* BaPb2F6 (P-3m1): DFT-r2SCAN density 6.78 g/cm³, signed distance to the hull of all other phases (positive above) 6 meV per atom, cohesive energy (E_coh) 4.53 eV per atom
* TbHgPb (P-62m): DFT-r2SCAN density 11.68 g/cm³, signed distance to the hull of all other phases (positive above) 145 meV per atom, total DOS at the Fermi energy 0.71 per eV per atom
* CuWO2(AsO4) (Pnma): DFT-r2SCAN density 5.37 g/cm³, cohesive energy (E_coh) 5.11 eV per atom
* HfTaN2 (P6_3/mmc): DFT-r2SCAN density 14.56 g/cm³, signed distance to the hull of all other phases (positive above) 171 meV per atom, cohesive energy (E_coh) 7.44 eV per atom, total DOS at the Fermi energy 0.45 per eV per atom
* AuGeP (R3m): optB86b-vdW density 7.60 g/cm³
* Zn(NO3)2 (Pa-3): DFT-r2SCAN density 3.00 g/cm³, signed distance to the hull of all other phases (positive above) 5 meV per atom, cohesive energy (E_coh) 3.70 eV per atom
* Cs2PdSe2 (Immm): r²SCAN+rVV10 density 5.55 g/cm³, signed distance to the hull of all other phases (positive above) -35 meV per atom, cohesive energy (E_coh) 3.36 eV per atom
* Ag16O5 (P-42m): DFT-r2SCAN density 8.23 g/cm³, signed distance to the hull of all other phases (positive above) 39 meV per atom, cohesive energy (E_coh) 2.95 eV per atom, total DOS at the Fermi energy 0.06 per eV per atom
* CaBrCl (P4/nmm): DFT-r2SCAN density 3.34 g/cm³, signed distance to the hull of all other phases (positive above) 83 meV per atom, cohesive energy (E_coh) 4.01 eV per atom
* ThIrSi2 (Cmcm): DFT-r2SCAN density 10.62 g/cm³, signed distance to the hull of all other phases (positive above) -9 meV per atom, cohesive energy (E_coh) 6.65 eV per atom, total DOS at the Fermi energy 0.40 per eV per atom
* BaCu4Te3 (Cmcm): DFT-r2SCAN density 6.70 g/cm³, signed distance to the hull of all other phases (positive above) 81 meV per atom, cohesive energy (E_coh) 3.56 eV per atom
* YScRh5P2 (P4/mmm): DFT-r2SCAN density 8.53 g/cm³, signed distance to the hull of all other phases (positive above) -29 meV per atom, cohesive energy (E_coh) 5.78 eV per atom, total DOS at the Fermi energy 0.38 per eV per atom
* LiSnN (P6_3mc): r²SCAN+rVV10 density 5.16 g/cm³, signed distance to the hull of all other phases (positive above) 56 meV per atom, cohesive energy (E_coh) 3.58 eV per atom
* NaCaAlF6 (P312): DFT-r2SCAN density 2.97 g/cm³, signed distance to the hull of all other phases (positive above) 22 meV per atom, cohesive energy (E_coh) 5.14 eV per atom
* rutile FeF2: r²SCAN+U density 4.24 g/cm³, signed distance to the hull of all other phases (positive above) -193 meV per atom; vs expt.: density = 4.28 g/cm³ (rutile)
* KVW2O9 (Cmm2): DFT-r2SCAN density 5.56 g/cm³, signed distance to the hull of all other phases (positive above) 18 meV per atom, cohesive energy (E_coh) 6.01 eV per atom
* ScSbO3 (Pnma): DFT-r2SCAN density 5.55 g/cm³, signed distance to the hull of all other phases (positive above) 154 meV per atom, cohesive energy (E_coh) 5.50 eV per atom
* ordered GaSe0.5S0.5 (P3m1): r²SCAN+D4 density 4.49 g/cm³, signed distance to the hull of all other phases (positive above) 17 meV per atom
* K3RhH4F10 (P1): r²SCAN+rVV10 density 2.89 g/cm³, signed distance to the hull of all other phases (positive above) 29 meV per atom, cohesive energy (E_coh) 3.72 eV per atom
* MgIn2SiP4 (I-42m): DFT-r2SCAN density 3.63 g/cm³, signed distance to the hull of all other phases (positive above) 7 meV per atom, cohesive energy (E_coh) 3.54 eV per atom
* Sr3Sc2O5I2 (I2_13): r²SCAN+rVV10 density 4.37 g/cm³, signed distance to the hull of all other phases (positive above) 146 meV per atom, cohesive energy (E_coh) 5.65 eV per atom
* Sc2AlSi3 (Amm2): DFT-PBEsol density 3.40 g/cm³, total DOS at the Fermi energy 0.37 per eV per atom
* Cs2SbF7 (Fm-3m): DFT-r2SCAN density 4.12 g/cm³, signed distance to the hull of all other phases (positive above) 230 meV per atom, cohesive energy (E_coh) 3.60 eV per atom
* LiPt2Al (I4/mmm): DFT-r2SCAN density 13.20 g/cm³, signed distance to the hull of all other phases (positive above) -60 meV per atom, cohesive energy (E_coh) 5.15 eV per atom, total DOS at the Fermi energy 0.17 per eV per atom